{"compound": "clean TiN(100)", "system": "reaction Mo(CO)6 → Mo(CO)5* + CO* at a full inhibitor layer of thiophene (bound by thiophene → C4H3S* + ½ H2; 3.9 per nm²), less one molecule per cell,, 1.78 nm² cell", "method": "r2SCAN+rVV10", "remark": "the inhibitors move aside, over an unknown barrier", "reacting Mo-C distance at the transition state [Å]": 2.84, "reacting Mo-Ti distance at the transition state [Å]": 3.77, "reacting C-Ti distance at the transition state [Å]": 2.48}